DFT results

1. Al0.25Ga0.75N(0001) with an overlayer of Al2O3, Ga atom (bonded to 3 N at 1.92 to 1.95 Å and 1 S at 2.26 Å; bonded to the added S; 1.7 Å into the Al0.25Ga0.75N from the interface at the N face (000-1) of Al0.25Ga0.75N) at an N dangling bond (backed by two Ga and one Al) with S in place of the N (charge 0; 0.6 Å into the Al0.25Ga0.75N from the interface at the N face (000-1) of Al0.25Ga0.75N) in a stack: HSE06 ΔSCF (remark: atoms' shifts narrowly missed their lab check; one small model of the interface; the glass has partly ordered) XPS binding-energy shift of Ga 2p from the same atom's defect-free value 0.07 eV
2. amorphous oxide of In and Ga in the atomic ratio 1:1, Ga atom (with a share of the trapped electrons; neighbours O at 1.90, 1.92 and 1.94 Å; nearest metal In at 2.65 Å; 1.74 Å from the defect) at an O vacancy with one H 3.2 Å away (charge -1; as H on metal; the missing O was bonded to 1 In and 2 Ga; the metals nearest to the vacant site are In at 1.7 Å, Ga at 1.7 Å, Ga at 2.2 Å, Ga at 2.6 Å and Ga at 3.5 Å): r2SCAN ΔSCF (remark: not checked against measurements; a learned potential made the glass; metals trap two of the electrons, and in HSE06 such forms are almost never as stable as charge +1; includes a lasting rearrangement of the glass; without the cell's charged background, about 0.2 eV higher per unit of positive charge) ΔEB(Ga 2p) with respect to the pristine-film Ga average -0.53 eV
3. amorphous oxide of In and Ga in the atomic ratio 1:2, Ga atom (with a share of the trapped electrons; neighbours O at 1.83, 1.92 and 1.98 Å; nearest metal Ga at 2.47 Å; 1.69 Å from the defect) at an O vacancy (charge 0; the missing O was bonded to 2 Ga; nearest metals Ga at 1.6 Å, Ga at 1.7 Å, Ga at 2.6 Å, In at 3.3 Å and In at 3.5 Å): HSE06 ΔSCF on r2SCAN geometries (remark: not checked against measurements; a learned potential made the glass) ΔEB(Ga 2p) with respect to the pristine-film Ga average -0.20 eV
4. amorphous In-Ga-Zn-O (In:Ga:Zn = 1:4:1), Ga atom (neighbours O at 1.84, 1.86 and 1.95 Å; H at 1.56 Å; nearest metal Zn at 2.81 Å; 1.56 Å from the defect) at an O vacancy holding two H (charge 0; as two H on metals; the missing O was bonded to 1 In, 1 Ga and 1 Zn; nearest metals Ga at 1.7 Å, Zn at 2.1 Å, In at 2.3 Å, Ga at 3.3 Å and Ga at 3.7 Å): r2SCAN ΔSCF (remark: not checked against measurements; a learned potential made the glass) ΔEB(Ga 2p) with respect to the pristine-film Ga average 0.14 eV
5. amorphous oxide of Ga and Zn in the atomic ratio 2:1, Ga atom (neighbours O at 1.84, 1.87 and 1.87 Å; H at 1.56 Å; nearest metal Zn at 3.08 Å; 1.56 Å from the defect) at an O vacancy holding one H (charge +1; as H on metal; the missing O was bonded to 2 Ga and 1 Zn; nearest metals Ga at 1.8 Å, Zn at 2.1 Å, Ga at 2.7 Å, Ga at 3.6 Å and Ga at 3.6 Å): r2SCAN ΔSCF (remark: not checked against measurements; a learned potential made the glass; without the cell's charged background, about 0.2 eV higher per unit of positive charge) ΔEB(Ga 2p) with respect to the pristine-film Ga average -0.16 eV
6. amorphous oxide of In and Ga in the atomic ratio 1:5, Ga atom (neighbours O at 1.81, 1.82, 1.89 and 1.95 Å; nearest metal In at 3.16 Å; 2.56 Å from the defect) at interstitial H (charge +1; as a hydroxyl; nearest metals Ga at 2.4 Å, Ga at 2.5 Å, Ga at 2.6 Å, In at 2.8 Å and Ga at 2.8 Å): r2SCAN ΔSCF (remark: not checked against measurements; a learned potential made the glass; without the cell's charged background, about 0.2 eV higher per unit of positive charge) ΔEB(Ga 2p) with respect to the pristine-film Ga average 0.37 eV
7. amorphous In-Ga-Zn oxide (In:Ga:Zn = 1:1:2), Ga atom (neighbours O at 1.87, 1.89, 1.91 and 2.17 Å; H at 1.69 Å; nearest metal Zn at 2.93 Å; 1.69 Å from the defect) at an O vacancy with one H 2.4 Å away (charge -1; as H on metal; the missing O was bonded to 1 In, 1 Ga and 2 Zn; the metals nearest to the vacant site are Zn at 1.5 Å, Zn at 1.6 Å, In at 2.0 Å, Ga at 3.0 Å and Ga at 3.6 Å): r2SCAN ΔSCF (remark: not checked against measurements; a learned potential made the glass; it may ionize in a larger cell; metals trap two of the electrons, and in HSE06 such forms are almost never as stable as charge +1; includes a lasting rearrangement of the glass; without the cell's charged background, about 0.2 eV higher per unit of positive charge) ΔEB(Ga 2p) with respect to the pristine-film Ga average -0.26 eV
8. amorphous Ga2O3, Ga atom (neighbours O at 1.81, 1.87 and 1.90 Å; H at 1.59 Å; nearest metal Ga at 3.12 Å; 1.59 Å from the defect) at an O vacancy holding one H (charge +1; as H on metal; the missing O was bonded to 3 Ga; nearest metals Ga at 2.0 Å, Ga at 2.0 Å, Ga at 2.2 Å, Ga at 3.1 Å and Ga at 3.3 Å): HSE06 ΔSCF on r2SCAN geometries (remark: not checked against measurements; a learned potential made the glass; without the cell's charged background, about 0.2 eV higher per unit of positive charge) ΔEB(Ga 2p) with respect to the pristine-film Ga average 0.00 eV